DFT results

Crystal	Method	Work of separation (WoS) [J/m²]	Shortest interfacial contact distance [Å]	Interfacial dipole [eV]
MgAl2C2(0001) (P-3m1) with a BaF2(111) (Fm-3m) overlayer	r2SCAN+rVV10	0.635	1.88	-1.83